Calculations on the dehydrogenation of CH3OH* to CH3O* by adsorbed N,N'-dimethylacetamidinate to form the adsorbed amidine on Ru(0001) (HMe-amd: N,N'-dimethylacetamidine, Me-amd: N,N'-dimethylacetamidinate) with RPBE//rev-vdW-DF2 yield an Ea relative to separately adsorbed reactants of 0.43 eV.